crystal  space group  case  theory  theoretical energy gap [eV]
Co2PtPd  P4/mmm  +0.5% uniaxial strain along [001]  LDA  0.0
Ca3LuNP2  Immm  -  TASK  1.4